m-hafnium oxide, defect pair of a Ta atom occupying a Hf lattice site and a Sr atom occupying a Hf lattice site ($\mathrm{Ta_{Hf}}$–$\mathrm{Sr_{Hf}}$), charge 0, spin 1/2, about C1 symmetry, nucleus: Sr with 7 O at 2.32 to 2.47 Å, part of the defect, 2.37 Å from the atom with the most spin / HSE06 hybrid DFT (remark: the isotropic part lacks core polarization) / strontium-87 hyperfine tensor eigenvalue closest to zero: -11.2 MHz / ⁸⁷Sr principal hyperfine coupling constant of intermediate magnitude: -11.2 MHz / ⁸⁷Sr hyperfine principal component A$_{zz}$ (largest in magnitude): -27.5 MHz
HZO (space group Pc), defect pair of a Sr atom occupying a Hf lattice site and a C atom occupying an O lattice site ($\mathrm{Sr_{Hf}}$–$\mathrm{C_{O}}$), polar orthorhombic phase, Hf and Zr in alternate (001) planes, charge -1, spin 1/2, on the O site with 2 Hf and 1 Zr at a mean 2.11 Å, about C1 symmetry, nucleus: Sr with 7 O at 2.36 to 3.06 Å and 1 C at 2.61 Å, part of the defect, 2.61 Å from the atom with the most spin / HSE06 hybrid DFT (remark: the isotropic part lacks core polarization) / strontium-87 hyperfine tensor eigenvalue closest to zero: 2.19 MHz / ⁸⁷Sr principal hyperfine coupling constant of intermediate magnitude: 3.95 MHz / ⁸⁷Sr hyperfine principal component A$_{zz}$ (largest in magnitude): 4.71 MHz